Formula & System & Functional & min. d(N–Cu), adsorbate N to surface Cu [Å] \\
\hline
EtNH2 adsorbed on bare Cu(111) & not dissociated, surface concentration 1.14E14 cm-2 & rev-vdW-DF2 & 2.12 \\